Simulation summary

- Sc2BC2 (I4/mmm), (110) surface: the study of adsorption in HSE06+D4 (starting from r2SCAN's structures) adsorption energy of H by HSE06+D4 -0.75 eV, adsorption energy of CO by HSE06+D4 -1.61 eV, adsorption energy of H less that of CO by HSE06+D4 0.87 eV
- CaCu3Al2 (Cmmm), (010) surface: the study of adsorption in HSE06+D4 (starting from r2SCAN's structures) adsorption energy of H by HSE06+D4 -0.79 eV, adsorption energy of N by HSE06+D4 -0.82 eV, adsorption energy of H less that of N by HSE06+D4 0.03 eV
- CoNi3Si4 (P21/m, #11), (012) surface plane: the study of adsorption in HSE06+D4 (starting from r2SCAN's structures) adsorption energy of H by HSE06+D4 -0.76 eV, adsorption energy of S by HSE06+D4 -1.56 eV, adsorption energy of H less that of S by HSE06+D4 0.81 eV
- Hf3TaC4 (Pm-3m, #221), (100) surface plane: the study of adsorption in HSE06+D4 (starting from r2SCAN's structures) adsorption energy of H by HSE06+D4 -0.40 eV
- HfGe (P21/m, #11), (001) surface plane: the study of adsorption in HSE06+D4 (starting from r2SCAN's structures) adsorption energy of H by HSE06+D4 -0.14 eV, adsorption energy of N by HSE06+D4 -0.76 eV, adsorption energy of H less that of N by HSE06+D4 0.62 eV
- Bi4Se3S3 (Pmc21), (010) surface: the study of adsorption in HSE06+D4 (starting from r2SCAN+rVV10's structures) (remark: at this coverage) adsorption energy of H by HSE06+D4 0.64 eV
- CaNdAlO4 (Pnma, #62), (121) surface plane: the study of adsorption in HSE06+D4 (starting from r2SCAN's structures) adsorption energy of H by HSE06+D4 -0.26 eV
- Ta2VO6 (P42/mnm), (110) surface, slab: large: the study of adsorption in HSE06+D4 (starting from r2SCAN+rVV10's structures) adsorption energy of H by HSE06+D4 -0.11 eV
- Mn17O4(AsO6)2(AsO4)4 (P-1, #2), (001) surface plane, slab: large: the study of adsorption in HSE06+D4 (starting from r2SCAN's structures) adsorption energy of H by HSE06+D4 -1.28 eV
- PtIn (C2/m, #12), (100) surface plane: the study of adsorption in HSE06+D4 (starting from r2SCAN's structures) adsorption energy of H by HSE06+D4 -0.64 eV, adsorption energy of S by HSE06+D4 -0.86 eV, adsorption energy of H less that of S by HSE06+D4 0.22 eV
- ScTaC2 (R-3m, #166), (10-14) surface plane: the study of adsorption in HSE06+D4 (starting from r2SCAN's structures) adsorption energy of H by HSE06+D4 -0.90 eV